DFT results

- orthorhombic Ti4NbC3N2 [Immm, no. 71]: linear response in r²SCAN electron-phonon interaction constant λ 0.59